Computed values

formula & symmetry & method & shear modulus [GPa] & Young's modulus [GPa] \\
\hline
Ti$_{4}$CaO$_{8}$ & P$\bar{1}$ & r2SCAN+U & 52 & 131 \\
Ti3VMn2C & P4/mmm & r2SCAN meta-GGA & 87 & 208 \\
BeMn$_{3}$Nb$_{2}$ & P6$_{3}$/mmc & r2SCAN meta-GGA & 94 & 213 \\
Nb8Fe7IrSb8 & F-43m & r2SCAN meta-GGA & 84 & 219 \\
Zr$_{3}$Sb$_{2}$O$_{10}$ & P$\bar{1}$ & r2SCAN meta-GGA & 58 & 147 \\
AuPd$_{2}$Ni$_{2}$ & P$\bar{3}$m1 & r2SCAN meta-GGA & 58 & 156 \\
KCaGd4YO5Cl6 & P3 & r2SCAN meta-GGA & 16 & 41 \\
Zn$_{3}$Ir$_{4}$RuMg$_{2}$Y$_{2}$ & Pm & r2SCAN meta-GGA & 58 & 154 \\